First-principles data

ClLiPY (space group R3m), (0001) in-plane biaxial strain of +1.5% | LDA | directionally averaged hole effective mass (harmonic mean): 2.063 m0
BaCl₆Sr₂ (space group P6̄), under biaxial strain of -4.5% in the (0001) plane, other dimensions fixed | r2SCAN | directionally averaged hole effective mass (harmonic mean): 1.238 m0 | E_strain: 39.63 meV/atom | mean biaxial stress (tension positive): -5.685 GPa
ordered InTe₀.₅Se₀.₅, 2D sheet, isotropic in-plane strain of +1% | r2SCAN | directionally averaged hole effective mass (harmonic mean): 0.702 m0 | E_strain: 0.997 meV/atom | average in-plane stress σ_2D (+ tensile, − compressive): 0.314 N/m
PbMgSSe (space group P3m1) | PBEsol | directionally averaged hole effective mass (harmonic mean): 0.588 m0
KCdCO3F (space group P-6m2) | PBE (remark: doubtful) | directionally averaged hole effective mass (harmonic mean): 5.556 m0
paraelectric LN (space group R3̄c) | LDA | directionally averaged hole effective mass (harmonic mean): 1.769 m0
B₄N₃P (space group Cm) | optB88-vdW | directionally averaged hole effective mass (harmonic mean): 0.365 m0
ordered Mg₀.₅Zn₀.₅HfO₃ (space group R3) | r2SCAN (remark: doubtful) | directionally averaged hole effective mass (harmonic mean): 2.175 m0
titanium orthosilicate (space group I4̄) | PBE (remark: doubtful) | directionally averaged hole effective mass (harmonic mean): 1.624 m0
ordered AlP₀.₈Sb₀.₁As₀.₁ (space group Pm) | PBE | directionally averaged hole effective mass (harmonic mean): 0.317 m0
ordered KCd₀.₅Zn₀.₅P (space group P6̄m2) | r2SCAN | directionally averaged hole effective mass (harmonic mean): 0.187 m0 | Hill-averaged shear modulus G_H: 24.84 GPa | Young's modulus (Voigt–Reuss–Hill average): 60.78 GPa | elastic stiffness c11: 108.2 GPa | elastic stiffness c12: 38.35 GPa
InAl3N4 (space group Pm) | SCAN | directionally averaged hole effective mass (harmonic mean): 0.754 m0
silicon diselenide (space group Ibam) | PBE+D3(BJ) | directionally averaged hole effective mass (harmonic mean): 1.181 m0
Mg5ZnO6 (space group P31m) | r2SCAN | directionally averaged hole effective mass (harmonic mean): 1.327 m0
rubidium auride (space group Pm3̄m) | PBE+SOC | directionally averaged hole effective mass (harmonic mean): 0.200 m0
Ge3SiO8 (space group Cmmm), +1.5% biaxial strain in the (100) plane, other dimensions held | PBE | directionally averaged hole effective mass (harmonic mean): 1.375 m0 | E_strain: 7.448 meV/atom | mean biaxial stress (tension positive): 8.815 GPa
fluorite-type barium chloride | WC | directionally averaged hole effective mass (harmonic mean): 1.155 m0
AlCu₂O₄Sc (space group C2/m), with the lattice vectors of Cu₂InAlO₄ | r2SCAN (remark: doubtful) | directionally averaged hole effective mass (harmonic mean): 5.273 m0
Cd₆S₅Se (space group P3m1) | PBE+D3(BJ) | directionally averaged hole effective mass (harmonic mean): 0.353 m0
O₈PbSiTi₂ (space group P3m1), pressure: 4 GPa | LDA (remark: doubtful) | directionally averaged hole effective mass (harmonic mean): 1.893 m0
21R-SiC (space group R3m) | LDA | directionally averaged hole effective mass (harmonic mean): 0.637 m0; vs experiment: SiC (phase not stated): hole mass = 1 m_e (mean value)
C₆Si₅Sn (space group Cm), (001) in-plane biaxial strain of -2% | GFN1-xTB (tight binding) | directionally averaged hole effective mass (harmonic mean): 0.782 m0 | E_strain: 13.76 meV/atom | mean biaxial stress (tension positive): -9.849 GPa
ordered Ba₀.₅Sr₀.₅TiO₃ (space group P4/mmm), (001) in-plane biaxial strain of +3% | LDA (remark: doubtful) | directionally averaged hole effective mass (harmonic mean): 1.168 m0
HfO₆Si₂ (space group C222) | PBEsol (remark: doubtful) | directionally averaged hole effective mass (harmonic mean): 1.961 m0
AsCCsY₂ (space group P4mm) | PBE | directionally averaged hole effective mass (harmonic mean): 0.695 m0
mercuric telluride (space group P3₂21) | r2SCAN | directionally averaged hole effective mass (harmonic mean): 0.718 m0; vs experiment: HgTe (F-43m): hole mass = 0.5 m_e
Sr2HfTiO6 (space group Amm2) | PBE+rVV10L | directionally averaged hole effective mass (harmonic mean): 1.374 m0
CaLiP (space group P6̄2m), (0001) in-plane biaxial strain of +2% | AM05 | directionally averaged hole effective mass (harmonic mean): 0.317 m0 | E_strain: 4.756 meV/atom | mean biaxial stress (tension positive): 1.980 GPa
rock-salt AgBr (space group Fm-3m) | LDA | directionally averaged hole effective mass (harmonic mean): 0.454 m0 | Hill-averaged shear modulus G_H: 12.37 GPa | Young's modulus (Voigt–Reuss–Hill average): 34.85 GPa | elastic stiffness c11: 97.70 GPa | elastic stiffness c12: 46.87 GPa; vs experiment: hole mass = 1.1 m_e, shear modulus = 8.7 GPa (treated as isotropic solid), Young's modulus = 24.7 GPa, C11 = 56.3 GPa (cubic, single crystal, 298 K), C12 = 33 GPa (single crystal, 293 K, ultrasonic)
Pb3Mg3Sb2WO14 (space group P321) | PBE (remark: doubtful) | directionally averaged hole effective mass (harmonic mean): 2.144 m0
Br₄CuSb, 2D sheet | PW91 | directionally averaged hole effective mass (harmonic mean): 1.008 m0
ordered YGaAl₀.₅In₀.₅N₃ (space group P1), (001) in-plane biaxial strain of -0.8% | r2SCAN | directionally averaged hole effective mass (harmonic mean): 1.497 m0